{"formula": "ZnCdSi2P3As", "sg": "P1", "xc": "PET-OMAD-S (machine-learned potential)", "elastic Debye temperature [K]": 384.9}
{"formula": "MgSc2GeO6", "sg": "R3", "case": "in the unit cell of MgSc2SnO6", "xc": "DFT-r2SCAN", "mean distance to the nearest neighbour [Å]": 1.995, "mean distance from the Ge site to its 6 nearest neighbours [Å]": 1.957}
{"formula": "Mg3Y2La", "sg": "P4/mmm", "xc": "rMS-RPBEl", "formation energy [eV/atom]": -0.11}
{"formula": "Cd3MgS3Se", "sg": "P3m1", "xc": "DFT (LDA)", "volume [Å³/atom]": 24.1}
{"formula": "Cu2CdSnSTe3", "sg": "Cm", "xc": "HISS+SOC", "computed smallest direct gap [eV]": 1.048}
{"formula": "Li4SrAs2", "sg": "R-3m", "xc": "DFT (LDA)", "computed smallest direct gap [eV]": 1.544}
{"formula": "K2ZnZrS4", "sg": "P2/m", "xc": "GW (G0W0 from HSE06)", "computed band gap [eV]": 2.26}
{"formula": "Cu3AsSeS3", "sg": "R3m", "xc": "r2SCAN+D4", "formation energy [eV/atom]": -0.28}